crystal; system; functional; remark; core-level O 1s binding energy (from the vacuum level of the adsorbate-free surface, calibrated to one measured line) [eV]; core-level O 1s binding-energy shift (relative to the substrate's own line) [eV]
low-cristobalite SiO2 (101) facet terminated by single silanols at 4.9/nm²; "surface O atom (bonded to Si, and to Zr of the adsorbate; 0.3 Å below the adsorbate-free surface's top heavy atom) beside the adsorbed product of the step O-Zr(C5H5)(NMe2)2* + H → O-Zr(C5H5)(NMe2)* + HNMe2 (earlier: ZrCp(NMe2)3 binds at O-H and loses NMe2 as HNMe2), adsorbate coverage of 0.61 per nm²"; HSE06 ΔSCF on r2SCAN+rVV10 geometries; "its lab check passed, but had no case like this; the product may have lower forms"; 536.23; -1.72